Calculated properties

With r²SCAN, we obtain for monoclinic K2NaAgF4 (space group #10) a r2SCAN band gap without spin-orbit coupling of 3.04 eV.